[PBEsol] cubic Sr2MgWO6: density = 6.456 g/cc, average nearest-neighbour interatomic distance = 2.105 angstrom, lattice parameter along the a axis = 7.901 angstrom, mean bond length between the Mg site and its 6 nearest neighbours = 2.032 angstrom
[PBEsol] MgCdB2C2 (Pmm2): density = 4.488 g/cc, average nearest-neighbour interatomic distance = 1.890 angstrom, lattice parameter along the a axis = 2.618 angstrom, b-axis lattice constant = 5.172 angstrom, cell length c = 4.984 angstrom, mean bond length between the Cd site and its 12 nearest neighbours = 2.802 angstrom